Si2H6 adsorbed on freestanding monolayer h-BN, molecular adsorbate, areal density 0.74 nm⁻² / r²SCAN+rVV10 / shortest nonbonded distance from Si of the adsorbed species to N of the substrate surface 3.55 angstrom / largest Si-Si bond length change, adsorbed minus free molecule 0.017 angstrom / largest change in silicon-hydrogen bond length on adsorption 0.001 angstrom